At the DD-r2SCAN level, interstitial H next to interstitial H in monoclinic HfO2 (P21/c) (net spin 1 μB at charge +1 and 0 μB at charge 0, in a metastable form at charge +1) (remark: one charge is never the lowest (negative U); one vibration describes it poorly; such values missed their lab check) shows an energy of the effective phonon mode at charge +1, 1D configuration coordinate for the +1/0 transition of 92 meV, a Huang-Rhys parameter for charge state 0, from the relaxed geometry of charge state +1 of 51 and an energy of the effective phonon mode at charge 0, 1D configuration coordinate for the +1/0 transition of 92 meV.